Computed values

Task: estimate the r²SCAN+rVV10 result for monoclinic Rb₂ZnI₄ (P2₁/m).
Answer: mean Bader effective charge QB of Rb 0.84 e, mean Bader effective charge QB of Zn 0.80 e and mean Bader effective charge QB of I -0.62 e

Task: estimate the r2SCAN result for hexagonal La₅Si₃P (P6₃/mcm).
Answer: CIELAB lightness L* 73, CIELAB red-green coordinate a* -2, CIE b* 1 and chroma C* 2

Task: estimate the r2SCAN result for orthorhombic Y₂InB₂ (Cmmm).
Answer: spectral width of the hyperbolic regime 0.00 eV and mean imaginary part of the interband dielectric function from 800 to 2500 nm 25

Q: What does r2SCAN give for monoclinic Ba₂GeSi (P2₁/m)?
A: The EFG tensor eigenvalue Vzz for Ge is -9.87 ×10²¹ V/m², the electric field gradient asymmetry η at the germanium nucleus is 0.86, the magnitude of the Ge quadrupole coupling constant is 46.8 MHz, the highest zero-field quadrupole resonance frequency of the Ge nuclei is 7.31 MHz, the EFG tensor eigenvalue Vzz for Si is -4.08 ×10²¹ V/m² and the electric field gradient asymmetry η at the silicon nucleus is 0.86.

Task: estimate the r2SCAN result for tetragonal ScZr₄N₄ (I4/m).
Answer: worst-axis ρ0λ 18.1 ×10⁻¹⁶ Ω m²

Q: What does r2SCAN give for Mg4Ag3 (R-3)?
A: The imaginary dielectric function ε2 (interband only) at 3 eV is 4.5 and the imaginary dielectric function ε2 (interband only) at 5 eV is 1.7.

Task: estimate the r²SCAN+U result for orthorhombic CuRhO₃ (Cmmm).
Answer: bare intraband plasma frequency ħω_p 1.72 eV, minimum principal-axis bare plasma energy ħω_p,min 1.26 eV, energy of the lowest plasmon mode 10.63 eV, absorptance averaged over the solar spectrum in the opaque limit 66 %, luminous transmittance T_lum for a 10 nm thin film 54 % and spectral width of the hyperbolic regime 0.00 eV

Q: What does r2SCAN give for tetragonal Ti₄MnIr₅ (P4/mmm)?
A: The real part of the dielectric constant at a wavelength of 633 nm is 14 and the ε2 at 633 nm is 23.

Q: What does r2SCAN give for monoclinic Li₂TaO₃ (C2/m)?
A: The linear pressure coefficient of Eg is -25.3 meV/GPa, the calculated V(dE_g/dV) is 2.88 eV and the bulk modulus (K) is 114 GPa.

Task: estimate the r2SCAN result for tetragonal FeRh₄Al₃ (P4/mmm).
Answer: total magnetic moment per atom 0.00 μB/atom

Task: estimate the r2SCAN result for LaAu3Ga3 (Pmmn).
Answer: atomic volume 19.7 Å3/atom

Q: What does r2SCAN give for orthorhombic AgGe₂SiAs₄ (Fmm2) (remark: metallic, and in good metals electrons carry most of the heat)?
A: The Pugh's ductility index (B/G) is 2.30, the longitudinal sound velocity vL is 4.24 km/s, the S-wave velocity VS is 2.23 km/s, the Debye sound velocity vD is 2.49 km/s, the T_Debye is 259 K and the minimum phonon thermal conductivity is 0.59 W m⁻¹ K⁻¹.